## monoclinic hafnium oxide (P2_1/c), W_Hf–C_O pair, charge -1, spin 1/2, on the O site with 4 Hf at a mean 2.20 Å, about C1 symmetry, nucleus: O with 3 Hf at 2.06 to 2.10 Å and 1 W at 2.71 Å, 2.71 Å from the atom with the most spin
DFT-HSE06 results
p-orbital spin population in the atom's PAW sphere: 0.017 electrons

## theta-alumina, V_O–Ga_Al pair, charge +1, spin 1/2, on the Al site with 4 O at a mean 1.77 Å and the O site with 3 Al at a mean 1.83 Å, about Cs symmetry, nucleus: O with 2 Al at 1.75 to 1.87 Å and 1 Ga at 1.83 Å, 1.83 Å from the atom with the most spin, mean of 2 alike
DFT-HSE06 results
remark: this charge is never the stable one
p-orbital spin population in the atom's PAW sphere: 0.052 electrons

## HfZrO4 (Pc), Y on Zr's site, polar orthorhombic phase, Hf and Zr in alternate (001) planes, charge +1, spin 1, about C1 symmetry, nucleus: O with 2 Hf at 2.06 to 2.34 Å, 1 Zr at 2.18 Å and 1 O at 2.34 Å, 2.93 Å from the atom with the most spin
DFT-HSE06 results
remark: a lower, rearranged state exists
p-orbital spin population in the atom's PAW sphere: 0.288 electrons

## wurtzite GaN (P63mc), Mg on Ga's site next to Zn on Ga's site, charge 0, spin 1, about Cs symmetry, nucleus: N with 2 Ga at 1.92 Å, 1 Zn at 2.08 Å and 1 Mg at 2.09 Å, with the most spin
DFT-HSE06 results
remark: probably depends on the cell's size
p-orbital spin population in the atom's PAW sphere: 0.435 electrons